| crystal | space group | case | functional | remark | average electron effective mass [m₀] |
|---|---|---|---|---|---|
| triclinic CH₇Al₃O | #2 | - | MGGAC | - | 1.64 |
| Ca2VInAl2S8 | P-42m | - | r2SCAN | doubtful | 1.39 |
| Xe | Fm-3m | - | MS2 | - | 0.47 |
| K2PbSnGeTe4 | Cm | - | r2SCAN | - | 0.31 |
| tetragonal SrMoS₄ | #141 | +3% isotropic strain within the (001) plane | TASK | - | 0.81 |
| C2H8IN | C2/m | at 4.5 GPa | r²SCAN+D3(BJ) | - | 0.62 |
| Hf2PtS6 | R-3 | - | SCAN | - | 1.10 |
| trigonal MgCd₄Zn₃S₈ | #156 | -0.8% strain applied along the [0001] axis | PBEsol | - | 0.15 |